Calculated properties

Formula  Case  Theory  q<sub>Bader</sub> of the reacting N atom at the TS [e]  q<sub>Bader</sub> of the reacting In atom at the TS [e]  q<sub>Bader</sub> of the reacting Ga atom at the TS [e]  q<sub>Bader</sub> of the reacting Cl atom at the TS [e]
clean InN(000-1)-2×2 with In adatoms  reaction GaCl3(g) → GaCl2* + Cl* (dissociative adsorption; GaCl2 goes to the In adatom and Cl to the N rest atom) at an adatom and the nearest rest atom (bare In and bare N), 1.30 nm² cell  r2SCAN+rVV10  -1.10  1.07  1.16  -0.38